First-principles data

compound & symmetry & system & functional & on-site force constant of Hf (softest direction) [eV/Å²] & on-site force constant of Hf (intermediate direction) [eV/Å²] & on-site force constant of Hf (stiffest direction) [eV/Å²] \\
\hline
β-Si3N4 & P63/m & Hf on Si's site, neutral & DFT-r2SCAN & 29.1 & 36.1 & 43.2 \\